First-principles data

Q: What does r2SCAN+U give for LiNiPO4 (Pc)?
A: The ρ$_{calc}$ is 3.29 g/cm³ and the E$_{hull}$ (compound itself excluded from the hull) is 96 meV/atom.

Q: What does r²SCAN give for CsIrF6 (I-4m2)?
A: The ρ$_{calc}$ is 4.13 g/cm³ and the cohesive energy is 3.77 eV atom⁻¹.

Task: estimate the r²SCAN result for LiMnO2 (I41/a).
Answer: ρ$_{calc}$ 4.29 g/cm³, E$_{hull}$ (compound itself excluded from the hull) 32 meV/atom and cohesive energy 4.79 eV atom⁻¹
As measured, LiMnO2 (orthorhombic, Pmmn) has a density of 4.2 g/cm³.

Q: What does GGA-PBE give for orthorhombic CoCl$_{2}$ (cobalt chloride) (Pbcn)?
A: The ρ$_{calc}$ is 3.67 g/cm³, the E$_{hull}$ (compound itself excluded from the hull) is 63 meV/atom and the cohesive energy is 3.18 eV atom⁻¹.
Experimentally, CoCl2 (R-3m) has a density of 3.37 g/cm³ (298 K) and a cohesive energy of 3.47 eV per atom.

Task: estimate the r²SCAN result for monoclinic Li$_{2}$CrO$_{3}$ (C2/c).
Answer: ρ$_{calc}$ 3.89 g/cm³, E$_{hull}$ (compound itself excluded from the hull) 45 meV/atom, cohesive energy 4.76 eV atom⁻¹ and total density of states (TDOS) at E$_{F}$ 0.39 per eV per atom

Q: What does r2SCAN+U give for orthorhombic NiFeVO$_{4}$ (Pnma)?
A: The ρ$_{calc}$ is 5.14 g/cm³ and the E$_{hull}$ (compound itself excluded from the hull) is 101 meV/atom.

Q: What does r²SCAN give for triclinic Na$_{3}$CuFe$_{4}$O$_{8}$ (P1)?
A: The ρ$_{calc}$ is 3.92 g/cm³, the E$_{hull}$ (compound itself excluded from the hull) is 32 meV/atom and the cohesive energy is 4.66 eV atom⁻¹.

Q: What does r²SCAN give for SrOs2O6 (R32)?
A: The ρ$_{calc}$ is 8.25 g/cm³ and the cohesive energy is 5.50 eV atom⁻¹.

Task: estimate the r2SCAN+rVV10 result for monoclinic K$_{2}$ZnBr$_{4}$ (potassium tetrabromozincate) (P2$_{1}$).
Answer: ρ$_{calc}$ 3.43 g/cm³ and cohesive energy 2.95 eV atom⁻¹

Q: What does r2SCAN+rVV10 give for tetragonal CeTeCl (P4/nmm)?
A: The ρ$_{calc}$ is 6.07 g/cm³, the E$_{hull}$ (compound itself excluded from the hull) is -30 meV/atom and the cohesive energy is 4.94 eV atom⁻¹.

Task: estimate the r²SCAN result for monoclinic NaCuNb$_{2}$S$_{4}$ (P2/m).
Answer: ρ$_{calc}$ 4.87 g/cm³ and cohesive energy 4.91 eV atom⁻¹

Task: estimate the r2SCAN+rVV10 result for trigonal RbScTe$_{2}$ (P-3m1).
Answer: ρ$_{calc}$ 4.73 g/cm³, E$_{hull}$ (compound itself excluded from the hull) 15 meV/atom and cohesive energy 3.97 eV atom⁻¹

Task: estimate the r2SCAN+rVV10 result for monoclinic CuSe$_{2}$Cl (P2$_{1}$/c).
Answer: ρ$_{calc}$ 4.58 g/cm³, E$_{hull}$ (compound itself excluded from the hull) -24 meV/atom and cohesive energy 3.09 eV atom⁻¹

Task: estimate the r²SCAN result for hexagonal Mo$_{3}$Ni$_{3}$Ge$_{2}$P (P-62m).
Answer: ρ$_{calc}$ 9.12 g/cm³, E$_{hull}$ (compound itself excluded from the hull) 21 meV/atom, cohesive energy 4.98 eV atom⁻¹ and total density of states (TDOS) at E$_{F}$ 0.62 per eV per atom

Q: What does r²SCAN give for tetragonal NaMgAs (P4/nmm)?
A: The ρ$_{calc}$ is 2.96 g/cm³, the E$_{hull}$ (compound itself excluded from the hull) is -96 meV/atom and the cohesive energy is 2.68 eV atom⁻¹.

Q: What does HSE give for double perovskite Cs$_{2}$AgFeBr$_{6}$?
A: The ρ$_{calc}$ is 4.64 g/cm³.

Q: What does r2SCAN+U+rVV10 give for orthorhombic MnWBr$_{5}$ (C222$_{1}$)?
A: The ρ$_{calc}$ is 5.06 g/cm³.

Task: estimate the r²SCAN result for tetragonal CsSrSb (P4/nmm).
Answer: ρ$_{calc}$ 3.91 g/cm³ and cohesive energy 2.68 eV atom⁻¹

Q: What does r2SCAN+rVV10 give for LiAsTe2 (I41/amd)?
A: The ρ$_{calc}$ is 5.65 g/cm³, the E$_{hull}$ (compound itself excluded from the hull) is 69 meV/atom, the cohesive energy is 2.80 eV atom⁻¹ and the total density of states (TDOS) at E$_{F}$ is 0.15 per eV per atom.

Task: estimate the r2SCAN+rVV10 result for tetragonal Cs$_{3}$MnCl$_{5}$ (I4/mcm).
Answer: ρ$_{calc}$ 3.46 g/cm³, E$_{hull}$ (compound itself excluded from the hull) 13 meV/atom and cohesive energy 3.53 eV atom⁻¹
In experiments on it, the density is 3.3 g/cm³ (Cs3CoCl5 type, X-ray density).

Q: What does GGA-PBE give for tetragonal BaNiBN (P4/nmm)?
A: The ρ$_{calc}$ is 6.04 g/cm³, the E$_{hull}$ (compound itself excluded from the hull) is 127 meV/atom, the cohesive energy is 5.12 eV atom⁻¹ and the total density of states (TDOS) at E$_{F}$ is 0.20 per eV per atom.

Q: What does r²SCAN give for orthorhombic CaO$_{2}$ (calcium peroxide) (Immm)?
A: The ρ$_{calc}$ is 3.14 g/cm³ and the cohesive energy is 4.73 eV atom⁻¹.
Experiment gives CaO2 (I4/mmm) a density of 3.23 g/cm³.

Task: estimate the r²SCAN result for trigonal K$_{2}$MnF$_{6}$ (potassium hexafluoromanganate(IV)) (P-3m1).
Answer: ρ$_{calc}$ 3.29 g/cm³, E$_{hull}$ (compound itself excluded from the hull) -62 meV/atom and cohesive energy 4.14 eV atom⁻¹
In the lab, it shows a density of 3.125 g/cm³ (trigonal, K2GeF6 type, X-ray diffraction).

Q: What does r²SCAN give for triclinic FeSi$_{4}$P$_{4}$ (P1)?
A: The ρ$_{calc}$ is 3.39 g/cm³, the E$_{hull}$ (compound itself excluded from the hull) is -24 meV/atom and the cohesive energy is 4.36 eV atom⁻¹.

Task: estimate the r2SCAN+rVV10 result for monoclinic CsPO$_{3}$ (cesium metaphosphate) (P2$_{1}$/c).
Answer: ρ$_{calc}$ 3.90 g/cm³, E$_{hull}$ (compound itself excluded from the hull) -89 meV/atom and cohesive energy 5.07 eV atom⁻¹

Q: What does r2SCAN+U+rVV10 give for orthorhombic CsTi$_{2}$ICl$_{4}$ (Cmmm)?
A: The ρ$_{calc}$ is 3.45 g/cm³.

Q: What does GGA-PBE give for tetragonal NaFeO$_{2}$ (sodium ferrite) (I-42d)?
A: The ρ$_{calc}$ is 3.36 g/cm³, the E$_{hull}$ (compound itself excluded from the hull) is 11 meV/atom and the cohesive energy is 4.58 eV atom⁻¹.
When NaFeO2 (phase not stated) is measured, the density is 4.05 g/cm³.

Task: estimate the r²SCAN result for BaSO4 (Pnma).
Answer: ρ$_{calc}$ 4.45 g/cm³, E$_{hull}$ (compound itself excluded from the hull) -157 meV/atom and cohesive energy 5.18 eV atom⁻¹
When it is measured, the density is 4.5 g/cm³ (rhombic) and the cohesive energy is 2929 kJ/mol (298 K, standard enthalpy of atomisation).

Task: estimate the r2SCAN+U result for tetragonal Sr$_{4}$Fe$_{3}$MoO$_{12}$ (P4/mmm).
Answer: ρ$_{calc}$ 5.55 g/cm³ and E$_{hull}$ (compound itself excluded from the hull) 8 meV/atom

Task: estimate the r²SCAN result for ZrCo3BeB (P6/mmm) (no spin).
Answer: ρ$_{calc}$ 7.45 g/cm³, cohesive energy 5.35 eV atom⁻¹ and total density of states (TDOS) at E$_{F}$ 0.401 per eV per atom

Task: estimate the r2SCAN+rVV10 result for monoclinic Cs$_{2}$RbGdCl$_{6}$ (P2$_{1}$/c).
Answer: ρ$_{calc}$ 3.35 g/cm³, E$_{hull}$ (compound itself excluded from the hull) 16 meV/atom and cohesive energy 3.97 eV atom⁻¹

Q: What does r2SCAN+rVV10 give for orthorhombic NiO$_{2}$ (nickel dioxide) (Pnnm) (nonmagnetic calculation)?
A: The ρ$_{calc}$ is 5.94 g/cm³, the cohesive energy is 4.39 eV atom⁻¹ and the total density of states (TDOS) at E$_{F}$ is 0.199 per eV per atom.